DFT results

wurtzite AlN with Ca on 8.33% of the cation sites and Hf on 8.33% of the cation sites, (0001) film at +3% biaxial strain, one quasi-random Al40Ca4Hf4N48 cell, single domain / r2SCAN+rVV10 (remark: this method missed its lab check) / d33,f (clamped film, out-of-plane) 11.54 pm/V
wurtzite GaN doped with 33.3% La on the cation sites, (0001) film, +1% epitaxial strain, one Ga<sub>32</sub>La<sub>16</sub>N<sub>48</sub> SQS supercell / DFT-LDA (remark: the same calculation in r2SCAN+rVV10 missed its lab check) / high-frequency relative permittivity ε<sub>∞</sub> perpendicular to c 7.54 / high-frequency dielectric constant parallel to the c axis 7.44
Mg-V co-doped h-BN-like AlN (16.7% Mg, 8.33% V of cation sites), constrained to be planar, unstressed, disorder represented by a single Al<sub>36</sub>Mg<sub>8</sub>V<sub>4</sub>N<sub>48</sub> quasirandom cell / r2SCAN+rVV10 / effective coordination of Al atoms 4.7 / mean Al bond length 1.951 Å / effective coordination of Mg atoms 4.9 / mean Mg bond length 2.063 Å / effective coordination of V atoms 4.4 / mean V bond length 1.890 Å
trigonal Te (P3121), interstitial Ta, with the pure elements as reservoirs / r2SCAN+rVV10 with HSE06 band edges (remark: an unsure finite-size correction; a lower state may be missing; not checked against measurements) / defect formation energy at mid-gap 1.35 eV / q minimizing the formation energy E<sub>f</sub>(q) at E<sub>F</sub> = E<sub>g</sub>/2 above the VBM 2 e
the gas-phase reaction MoOCl3 → MoCl3 + O / a collision-limit estimate on PBE0-D3(BJ) (remark: not checked against measurements) / log10 of an upper bound on the high-pressure rate constant in s⁻¹ at 200 °C -45.8 / log10 of an upper bound on the high-pressure rate constant in s⁻¹ at 300 °C -34.9 / log10 of an upper bound on the high-pressure rate constant in s⁻¹ at 400 °C -27.2
bare Si(100), with buckled dimers (p(2×2)), Hf atom (bonded to 4 Cl, and to 2 Si of the surface) of intact adsorbed HfCl4, coverage 0.85 per nm² / r2SCAN+rVV10 (remark: at best metastable, as a reacted form is lower) / distance from Hf to its nearest bonded Cl neighbour 2.32 Å / distance from Hf to its farthest bonded Cl neighbor 2.54 Å / adsorbate–surface Hf–Si bond length 2.99 Å / height relative to the topmost heavy atom of the surface before adsorption 2.0 Å
amorphous ternary oxide containing gallium and zinc in a mole ratio of 1 to 5, O atom (bonded to 1 Ga and 2 Zn at 1.78 to 1.91 Å), defect-free quenched configuration #1 / LAK on r2SCAN geometries (remark: such values missed their lab check; a learned potential made the glass) / C_Q(¹⁷O) 4.05 MHz
zb-AlN:Lu with Lu on 8.33% of cation sites, unstressed, disorder represented by a single Al<sub>44</sub>Lu<sub>4</sub>N<sub>48</sub> quasirandom cell / DFT (PBEsol) (remark: not checked against measurements) / a 4.435 Å
amorphous SiBCN with 8% H (modelled as Si28B24N54C8H10), reaction Si-N + H2 → Si-H + H-N of one molecule with one Si-N bond, at one 1.82 Å bond picked for a low transition state, with the attacked Si bonded to 4 N, and the leaving N to 1 B and 2 Si at angles of 78° and 136° to the bond / r2SCAN+rVV10 (remark: this method missed its lab check on reaction energies; the glass is a bond-switching model; other bonds change too; this glass's gap and easiest reactions may be those of defects; the molecule splits at another bond first) / energy of reaction from the separated gas molecule and glass, negative when energetically favored 0.37 eV
Si<sub>2</sub>N<sub>2</sub>O (Cmc2<sub>1</sub>, no. 36), C-C pair (C<sub>N</sub>–C<sub>N</sub>), charge +1, spin 1/2, about C1 symmetry, nucleus: Si with 1 O at 1.61 Å, 2 N at 1.72 Å and 1 C at 1.87 Å, 1.87 Å from the atom with the most spin / PBEsol on HSE06 geometries (remark: this charge is never the stable one) / atomic spin population (Voronoi partitioning) 0.008 electrons
Ni self-interstitial diffusion along the Σ5(310)[001] symmetric tilt grain boundary of CsCl-type NiAl / RPBE (remark: not checked against measurements; may depend on the cell's width) / diffusion barrier along [1-30] 1.93 eV / excess migration barrier over bulk for the easiest direction 1.02 eV / migration barrier in the easiest direction minus the bulk's, plus the segregation energy -2.30 eV
lanthanum- and aluminum-doped Pca2_1 Hf<sub>0.5</sub>Zr<sub>0.5</sub>O<sub>2</sub> with the two dopants on 3.12% and 3.12% of the cation sites respectively and 1.56% of the O sites vacant for charge compensation, zero external stress, one special quasi-random Hf<sub>15</sub>Zr<sub>15</sub>LaAlO<sub>63</sub> cell, domain-wall-free switching with interchange of the spacer and polar layers / r2SCAN meta-GGA (remark: the same calculation in r2SCAN+rVV10 missed its lab check; another path to the same state is lower; real films switch at far lower fields) / intrinsic E<sub>c</sub> from the steepest slope of the path (forward) 10.0 MV/cm / backward intrinsic coercive field (maximum-slope estimate from the switching path) 9.8 MV/cm